According to HSE06 on r2SCAN geometries, a Ga atom (bonded to 5 O; to 4 O without the defect; 2.38 Å from the defect) at interstitial H (charge -1; as a hydroxyl; nearest metals Ga at 2.4 Å, In at 2.8 Å, In at 2.8 Å, Ga at 2.9 Å and Zn at 2.9 Å) in reduced-density amorphous InGaZnO4 (ρ = 5.53 g cm⁻³) (remark: such values missed their lab check; a learned potential made the glass; it may ionize in a larger cell; metals trap two of the electrons, and in HSE06 such forms are almost never as stable as charge +1; includes a lasting rearrangement of the glass) has a ⁷¹Ga quadrupolar coupling constant C_Q of 21.8 MHz.